Simulation summary

- SnGeSTe [No. 160], selenium-on-tellurium substitution, 1 in every 7 substituted: PW91 (remark: doubtful: it includes the strain energy of another functional's geometry) ΔE$_{sub}$ -0.3 eV
- HfZrSi2O8 [I-4], Cl substituting for O (site 1 of 2), 1 in 16: GGA-PBEsol (remark: doubtful) ΔE$_{sub}$ 6.2 eV
- Sc$_{2}$In$_{3}$GaN$_{6}$ [No. 99], cadmium-on-scandium substitution (site 1 of 2), 1 in every 8 substituted: BLYP (remark: doubtful: it includes the strain energy of another functional's geometry) ΔE$_{sub}$ 5.8 eV
- Ba2HfZrO6 [P4/mmm], Nb substituting for Hf, 1 in 4: PET-OMat-S (machine-learned potential) ΔE$_{sub}$ 2.9 eV